## thermal Ir ALD on Ir(111) using (MeCp)Ir(CHD) followed by CH3CH(CH3)OH, doses: 10 Pa for 2 s then 100 Pa for 10 s, with 5 s purges, chd: 1,3-cyclohexadiene
a mean-field microkinetic model on r2SCAN+rVV10//rev-vdW-DF2 (worse than guessing on published processes) results
remark: this model missed its lab check; the model has no sink for the precursor's carbon, so any that stays limits growth; no growth of Ir, with solid C favoured; that may be false, as this functional puts deposition too far uphill
net growth per cycle of iridium at a deposition temperature of 100 °C: 0.00 atoms/nm²
net growth per cycle of iridium at a deposition temperature of 200 °C: 0.00 atoms/nm²
net growth per cycle of iridium at a deposition temperature of 300 °C: 0.00 atoms/nm²
net growth per cycle of iridium at a deposition temperature of 400 °C: 0.00 atoms/nm²